DFT results

The initial uptake of bis(ethylcyclopentadienyl)ruthenium after the inhibitor aniline (100 Pa; a full layer wherever it stays) on clean Ru(0001) compared with amorphous Ta2O5 with an OH density of 4.7 nm⁻² (precursor at 10 Pa) was studied in transition-state theory on optB88-vdW//r2SCAN+rVV10 (no better than guessing on published processes) (remark: r2SCAN+rVV10 missed its lab check on sticking probabilities; first steps on ideal surfaces, not a film's selectivity; one patch of a glass that a learned potential made; the limits are for a further step that takes 1 s or no time; the slab has a lower form; this approach missed its lab check on selectivity; uptake on Ru(0001) may be too high; uptake on Ta2O5 is rough), where its lower limit of log10 of the uptake rate on Ru(0001) over that on Ta2O5 (150 °C) equals 0.0 and its upper limit of log10 of the uptake rate on Ru(0001) over that on Ta2O5 (150 °C) equals 6.9.